Calculated properties

Calculations on a zinc dopant on an indium site paired with an interstitial hydrogen atom in cubic diindium trioxide (charge +1, spin 1/2, on the In site with 6 O at a mean 2.19 Å, about C1 symmetry, nucleus: In with 6 O at 2.15 to 2.26 Å, 2.26 Å from the atom with the most spin) with r2SCAN on HSE06 geometries (remark: the isotropic part lacks core polarization) yield an A_iso(¹¹⁵In) of -59.4 MHz and an axial hyperfine parameter b for indium-115 (with A∥ = a + 2b) of -1.95 MHz.
With r2SCAN on HSE06 geometries, we obtain for a chromium dopant on a gallium site in InGaZnO4 (indium gallium zinc oxide) (P2/m) (Ga and Zn ordered in rows, charge +2, spin 1/2, about Cs symmetry, nucleus: In with 6 O at 2.13 to 2.27 Å, 3.61 Å from the atom with the most spin, mean of 2 alike) (remark: the isotropic part lacks core polarization) an A_iso(¹¹⁵In) of 35.8 MHz and an axial hyperfine parameter b for indium-115 (with A∥ = a + 2b) of 2.80 MHz.